ZnCrSi$_4$O$_{10}$ (space group P4/ncc) by DFT-r2SCAN -> cell volume per atom 12.0 Å3/atom
FrCsPtH2 (space group P4/nmm) by PET-MAD-S 1.6+D3(BJ) (machine-learned potential) -> cell volume per atom 26.2 Å3/atom
Co$_5$Al$_4$Ge (space group P4/mmm) by DFT-HSE06 (remark: doubtful) -> cell volume per atom 11.5 Å3/atom
ordered Mg$_{0.125}$Hg$_{0.875}$S$_{0.625}$Se$_{0.375}$ (space group P3m1) by DFT-PBEsol -> cell volume per atom 26.4 Å3/atom